Simulation summary

DFT (LDA) predicts that Ge6SeS5 (space group Cm) (remark: doubtful: it includes the strain energy of another functional's geometry) has an energy of mixing from GeSe and GeS in the R-3m structure of 0.865 meV/atom.